{"compound": "4H-SiC", "space_group": "P63mc", "system": "Ti on Si's site next to a vacancy of C, 4H polytype, charge +1, spin 1/2, on the hexagonal site of C and the quasi-cubic site of Si, about Cs symmetry, nucleus: C with 4 Si at 1.86 to 1.89 Å, 3.64 Å from the atom with the most spin, mean of 2 alike", "method": "hybrid DFT (HSE06)", "smallest-magnitude principal value of the ¹³C hyperfine tensor [MHz]": 7.88, "intermediate-magnitude principal value of the ¹³C hyperfine tensor [MHz]": 8.11, "largest-magnitude principal value of the ¹³C hyperfine tensor [MHz]": 15.8, "core-polarization contribution to the ¹³C isotropic hyperfine coupling constant [MHz]": -2.32}
{"compound": "alpha-quartz SiO2", "system": "(S_O + C_Si) complex, charge +1, C1 symmetry, local vibrational mode: the 2nd highest of 2", "method": "DFT (r2SCAN)", "remark": "its lab check passed, but had no case like this", "Δω_harm (¹²C→¹³C at defect C) [cm^-1]": -38.4}
{"compound": "single gas-phase pair of neutral Mn and Sn atoms", "system": "lowest electronic state found, relative to the separated-atom limit", "method": "scalar-relativistic Hartree-Fock", "remark": "not checked against measurements", "pair potential V(r) at r = 1.3 Å [eV]": 51.40, "pair potential V(r) at r = 1.4 Å [eV]": 34.77, "pair potential V(r) at r = 1.5 Å [eV]": 23.87, "pair potential V(r) at r = 1.6 Å [eV]": 16.56, "pair potential V(r) at r = 1.8 Å [eV]": 7.792, "pair potential V(r) at r = 2 Å [eV]": 3.324}
{"compound": "bcc Mo", "system": "(V_Mo + Au_Mo) complex, in the lowest-energy configuration along its migration path", "method": "RPBE", "remark": "the same calculation in PBEsol missed its lab check", "V_rel [Å³]": -4.5}
{"compound": "single gas-phase pair of neutral S and Pd atoms", "system": "lowest state found, impact parameter b = 0, vs. E_cm", "method": "scalar-relativistic Hartree-Fock", "remark": "not checked against measurements", "internuclear separation at closest approach for E = 1 eV [angstrom]": 1.804, "internuclear separation at closest approach for E = 3 eV [angstrom]": 1.683, "internuclear separation at closest approach for E = 10 eV [angstrom]": 1.485, "internuclear separation at closest approach for E = 30 eV [angstrom]": 1.261, "internuclear separation at closest approach for E = 100 eV [angstrom]": 1.007, "internuclear separation at closest approach for E = 300 eV [angstrom]": 0.792}
{"compound": "single Cu adatom on Ta(110) with 0.25 ML Mo substituted into the top layer", "method": "transition-state theory on PBEsol with r²SCAN+rVV10's prefactor", "remark": "not checked against measurements; the added element's arrangement is assumed", "single-path hopping rate in the most favorable direction at 25 °C [s⁻¹]": 40000, "single-path hopping rate in the most favorable direction at 100 °C [s⁻¹]": 1.3e+06, "single-path hopping rate in the most favorable direction at 250 °C [s⁻¹]": 7.3e+07, "single-path hopping rate in the most favorable direction at 400 °C [s⁻¹]": 6.6e+08}
{"compound": "V_N near the SiO2/Si3N4 interface", "system": "5.0 Å from interface 2 in a-Si3N4, coordinated by 3 Si", "method": "hybrid DFT (HSE06)", "remark": "one site in one model", "total spin magnetic moment (q = -1) [μ_B]": 0.00, "minimum Si–Si distance across the vacancy (q = -1) [angstrom]": 2.40}
{"compound": "a-In–Ga–Zn–O with cation ratio In:Ga:Zn = 4:2:3", "system": "O atom (bonded to 2 In, 1 Ga and 1 Zn; 3.73 Å from the defect) at an O vacancy holding two H (charge 0; as two H on metals; the missing O was bonded to 3 In; nearest metals In at 2.0 Å, In at 2.2 Å, In at 2.3 Å, Ga at 3.0 Å and Zn at 3.1 Å)", "method": "DFT (r2SCAN)", "remark": "not checked against measurements; a learned potential made the glass; with the core hole its sign may differ", "O 1s BE shift (initial state only) vs. mean O BE of the defect-free film [eV]": 0.32, "O 1s binding energy shift without final-state effects, relative to the same atom in the absence of the defect [eV]": 0.03}
{"compound": "a-In–Ga–Zn–O with cation ratio In:Ga:Zn = 1:1:4", "system": "Zn atom (with a share of the trapped electrons; neighbours O at 1.91, 1.99 and 2.10 Å; nearest metal Zn at 2.42 Å; 1.83 Å from the defect) at an O vacancy (charge 0; the missing O was bonded to 1 In and 3 Zn; nearest metals Zn at 1.5 Å, Zn at 1.7 Å, Zn at 1.8 Å, In at 2.3 Å and Zn at 3.3 Å)", "method": "DFT (r2SCAN)", "remark": "not checked against measurements; a learned potential made the glass; with the core hole its sign may differ", "Zn 1s BE shift (initial state only) vs. mean Zn BE of the defect-free film [eV]": 0.80, "Zn 1s binding energy shift without final-state effects, relative to the same atom in the absence of the defect [eV]": 1.07}
{"compound": "bixbyite In2O3", "space_group": "Ia-3", "system": "Fe on In's site, charge +1, spin 2, on the In site with 6 O at a mean 2.19 Å, about C2 symmetry, nucleus: O with 1 Fe at 1.87 Å and 3 In at 2.29 to 2.39 Å, 1.87 Å from the atom with the most spin, mean of 2 alike", "method": "hybrid DFT (HSE06)", "¹⁷O hyperfine coupling (A_xx + A_yy + A_zz)/3 [MHz]": -5.69, "axial component of the ¹⁷O hyperfine tensor, (A∥ − A_iso)/2 [MHz]": 5.31, "C_Q(¹⁷O) [MHz]": -6.21, "EFG asymmetry (V_xx − V_yy)/V_zz": 0.46, "integrated spin magnetization in the atom's Voronoi volume [electrons]": -0.018, "spin-up minus spin-down s occupation in the atom's PAW sphere [electrons]": 0.002}
{"compound": "gas-phase electron-impact dissociative ionization e + RuF(NH2) → RuF⁺ + NH2 + 2e", "method": "B2GP-PLYP-D3(BJ)//ωB97X-D3(BJ)", "remark": "not checked against measurements", "thermodynamic threshold (T = 0 K) [eV]": 11.57}
{"compound": "rhombohedral ZnInGaO4", "space_group": "R3m", "system": "Ti_In center", "method": "DD-RSH-CAM", "remark": "this method missed its lab check on levels", "PL FWHM (300 K, hole capture, initial charge 0) [eV]": 0.73}
{"compound": "Si0.5Ge0.5(100)-(2×1) with the single dangling bond of every dimer atom passivated by H", "system": "band of the bend of GeH bonded to two Ge and Si (mixed with the bend of GeH bonded to Ge and two Si; 2 modes per cell), cell area 1.2 nm²", "method": "r²SCAN+rVV10", "remark": "not checked against measurements; this method's intensities are noisy on Si and Ge, and weak ones by twofold or more; one random arrangement of the alloy", "I_IR per cell (E ⊥ surface) [km/mol]": 0.7}
{"compound": "wurtzite Ga0.75Sc0.25N with Gd on 8.33% of the cation sites", "system": "stress-free, one quasi-random Ga32Sc12Gd4N48 cell, lowest unconstrained path found for polarization reversal in 48 formula units", "method": "DFT (PBEsol)", "remark": "not checked against measurements", "polarisation switching barrier [meV per formula unit]": 72.6}
{"compound": "gas-phase dissociative electron attachment e⁻ + GeMe(OH)2 → GeMe(OH) + OH⁻", "method": "PBE0-D3(BJ)//ωB97X-D3(BJ)", "remark": "not checked against measurements", "thermodynamic threshold (T = 0 K) [eV]": 1.17}
{"compound": "Ni(111): AlH(acac)* -> AlH* + acac*", "system": "acac: acetylacetonate", "method": "optB88-vdW//rev-vdW-DF2", "remark": "the same calculation in rev-vdW-DF2 missed its lab check; only an estimate, as no saddle converged; further bonds break past the saddle", "activation energy from the adsorbed reactant [eV]": 2.29}
{"compound": "tetragonal GeSi3", "space_group": "P-4m2", "system": "Se_Ge center, atomically ordered alloy", "method": "hybrid DFT (HSE06)", "remark": "a less sure level; a charge may not be stable; this method missed its lab check", "(+/2+) CTL above the VBM [eV]": 0.41, "(+/2+) CTL below the CBM [eV]": 0.51}
{"compound": "a-In–Ga–Zn–O with cation ratio In:Ga:Zn = 1:3:6", "system": "O atom (bonded to 1 In and 3 Zn at 1.93 to 2.11 Å), quenched structure 1, no defects", "method": "LAK on r²SCAN geometries", "remark": "such values missed their lab check; a learned potential made the glass", "C_Q (e²qQ/h) of ¹⁷O [MHz]": 2.19}
{"compound": "fluorine incorporated in place of oxygen in an amorphous oxide of In, Ga and Zn in the atomic ratio 1:4:1", "system": "O site with initial bond lengths O–Ga 1.85, 1.90, 2.13 Å and O–Zn 2.20 Å, Fermi level at the CBM, chemical potentials from ½F2 and ½O2", "method": "hybrid DFT (HSE06)", "remark": "a learned potential made the glass; not checked against measurements; one site in one model", "E^f (q = +1) [eV]": -0.47, "E^f (q = -1) [eV]": 0.82}
{"compound": "gaseous BHCl", "system": "name: chlorohydridoboron", "method": "ωB97M-V//ωB97X-D3(BJ)", "B 2p weight in the hole orbital created by vertical ionization [%]": 49, "B 2s weight in the hole orbital created by vertical ionization [%]": 20, "Cl 3p weight in the hole orbital created by vertical ionization [%]": 17, "H 1s weight in the hole orbital created by vertical ionization [%]": 4, "fraction of the orbital vacated by vertical ionization not spanned by the occupied free-atom shells [%]": 10, "root-mean-square orbital radius r_rms of the electron removed by vertical ionization [angstrom]": 1.5}
{"compound": "chlorine interstitial defect in a-In-Ga-O, In/Ga = 1/1", "system": "at a site where it rests at charge -1 as a chloride ion, with Cl bonded to In at 2.63 Å, In at 2.67 Å, Ga at 2.70 Å, Fermi level at the conduction band minimum, against ½Cl2", "method": "HISS", "remark": "a learned potential made the glass; not checked against measurements; one site in one model", "E^f (q = -1) [eV]": -1.43}
{"compound": "a-In–Ga–Zn–O with cation ratio In:Ga:Zn = 5:1:6", "system": "Zn atom (bonded to 4 O and 1 H; to 5 O without the defect; 1.87 Å from the defect) at an O vacancy holding one H (charge -1; as H on metal; the missing O was bonded to 1 In, 1 Ga and 2 Zn; nearest metals Zn at 2.0 Å, In at 2.1 Å, Zn at 2.3 Å, Ga at 2.4 Å and Zn at 2.9 Å)", "method": "DFT (r2SCAN)", "remark": "such values missed their lab check; a learned potential made the glass; it may ionize in a larger cell; metals trap two of the electrons, and in HSE06 such forms are almost never as stable as charge +1", "QCC C_Q for Zn-67 [MHz]": -13.0, "electric-field-gradient (EFG) asymmetry η": 0.52}
{"compound": "clean α-Al2O3(0001)", "system": "surface O atom (bonded to 3 Al, and to B of the adsorbate; 0.1 Å above the adsorbate-free surface's top heavy atom) beside intact adsorbed BF3, adsorbate coverage of 0.73 per nm²", "method": "r²SCAN on r²SCAN+rVV10 geometries", "remark": "partly dissociated, with a bond stretched by over 18%", "ground-state QTAIM charge of O [e]": -1.66, "q_Bader(O) with the core hole (hole charge included) [e]": -0.95}
{"compound": "elementary step HI(ads) + Cl(ads) → HCl(ads) + I(ads) on Ru(0001)", "method": "RPBE//rev-vdW-DF2", "remark": "not checked against measurements", "surface reaction energy ΔE, each adsorbate in its own cell [eV]": -0.45}